Computed values

## amorphous InGaO_x (In/Ga = 2/1), In atom (bonded to 6 O; 3.03 Å from the defect) at an O vacancy holding one H (charge -1; as H on metal; the missing O was bonded to 1 In and 2 Ga; nearest metals Ga at 1.8 Å, Ga at 2.0 Å, In at 2.4 Å, Ga at 2.8 Å and In at 3.1 Å)
r²SCAN results
remark: not checked against measurements; a learned potential made the glass; it may ionize in a larger cell; metals trap two of the electrons, and in HSE06 such forms are almost never as stable as charge +1; without the cell's charged background, about 0.2 eV higher per unit of positive charge; with the core hole its sign may differ
initial-state In 1s binding energy relative to the average for indium in the defect-free film: 0.23 eV
initial-state In 1s core-level shift (CLS) from the same atom's binding energy in the pristine structure: -0.04 eV

## α-cristobalite SiO2(101) surface with 4.9 single silanol groups per nm², band of the O-H stretch of hydrogen-bonded OH bonded to Si (one mode per cell) at the reacting site before the step O-HfCl(OH)2* + H2O → O-Hf(OH)3* + HCl (earlier: HfCl4 binds at O-H and loses Cl as HCl, then H2O replaces the grafted group's Cl with OH, releasing HCl (twice)), simulation cell of 1.6 nm²
r2SCAN+rVV10 results
remark: such values missed their lab check in r2SCAN+rVV10
ω_harm: 3411 cm⁻¹
ω_harm (D in place of H): 2489 cm⁻¹